Hf2Ti2CN3 in P-3m1
functional: optB86b-vdW
mean atomic volume: 10.8 Å3/atom

hexagonal Al$_3$As$_2$Sb in P6$_3$mc
functional: DFT-r2SCAN
hole eff. mass (directional harmonic avg.): 0.277 mₑ